Computed values

Compound & Symmetry & Theory & Density [g/cm³] & Energy above competing phases [meV/atom] & Cohesive energy [eV/atom] & States at Fermi level [per eV per atom] \\
\hline
BaRhSn & Pnma & r²SCAN & 7.71 & 98 & 4.13 & 0.70 \\